Calculated properties

crystal & space group & system & functional & remark & smallest-magnitude principal value of the ⁹¹Zr hyperfine tensor [MHz] & intermediate-magnitude principal value of the ⁹¹Zr hyperfine tensor [MHz] & A(⁹¹Zr) principal value (largest in magnitude) [MHz] \\
\hline
ZrSiO4 & I41/amd & nearest-neighbor La_Zr–N_O pair, charge 0, spin 1, about Cs symmetry, nucleus: Zr with 7 O at 2.05 to 2.30 Å and 1 N at 2.29 Å, 2.29 Å from the atom with the most spin & HSE06 hybrid DFT & the ground state is unsure; the isotropic part is numerically unsure by about 3 MHz; the isotropic part lacks core polarization & 9.10 & 9.64 & 11.1 \\
monoclinic ZrO2 & - & nearest-neighbor La_Zr–H_i pair, charge -1, spin 1/2, about C1 symmetry, nucleus: Zr with 7 O at 2.14 to 2.23 Å and 1 H at 2.37 Å, with the most spin & HSE06 hybrid DFT & hardly checked against measurements for such a metal; this charge is never the stable one; much of the isotropic part may be the PAW potential's error; the isotropic part is numerically unsure by about 3 MHz; the orbital term is left out, and may be large; the isotropic part lacks core polarization & 37.6 & 67.7 & 82.0 \\
HfZrO4 & Pc & F on O's site next to La on Zr's site, polar orthorhombic phase, Hf and Zr in alternate (001) planes, charge +1, spin 1/2, on the O site with 2 Hf and 1 Zr at a mean 2.11 Å, about C1 symmetry, nucleus: Zr with 7 O at 2.02 to 2.29 Å, 2.12 Å from the atom with the most spin & HSE06 hybrid DFT & a lower, rearranged state exists; the isotropic part is numerically unsure by about 3 MHz; the isotropic part lacks core polarization & 14.1 & 16.0 & 17.1 \\
hexagonal La2O3 & - & nearest-neighbor Zr_La–V_O pair, charge -2, spin 3/2, on the O site with 4 La at a mean 2.39 Å, about C3v symmetry, nucleus: Zr with 3 O at 2.06 Å, part of the defect, 3.42 Å from the atom with the most spin & HSE06 hybrid DFT & hardly checked against measurements for such a metal; the isotropic part is numerically unsure by about 3 MHz; the isotropic part lacks core polarization & 51.6 & 56.7 & 56.7 \\
o-HfO2 & Pca21 & nearest-neighbor Ti_Hf–Zr_Hf pair, charge -1, spin 1/2, about C1 symmetry, nucleus: Zr with 7 O at 2.04 to 2.30 Å, part of the defect, 3.73 Å from the atom with the most spin & HSE06 hybrid DFT & hardly checked against measurements for such a metal; the isotropic part is numerically unsure by about 3 MHz; the electron may be partly the host's own; the isotropic part lacks core polarization & 0.93 & 1.41 & 1.60 \\